Q: What does HSE06@PBE give for a sheet of SnSO₄ (under an in-plane biaxial strain of +1%)?
A: The calculated band gap is 5.53 eV.